Calculated properties

* La2Th (P-3m1): a calculation of the electrons' pair interaction (RPA screening on LDA's bands, with Morel-Anderson retardation) renormalized Coulomb parameter μ* at a phonon frequency of 25 meV 0.14
* Sc-Tc compound ScTc<sub>2</sub> (Fd-3m, #227): a calculation of the electrons' pair interaction (RPA screening on LDA's bands, with Morel-Anderson retardation) renormalized Coulomb parameter μ* at a phonon frequency of 25 meV 0.11
* UZr2C3 (Immm): a calculation of the electrons' pair interaction (RPA screening on LDA's bands, with Morel-Anderson retardation) renormalized Coulomb parameter μ* at a phonon frequency of 25 meV 0.11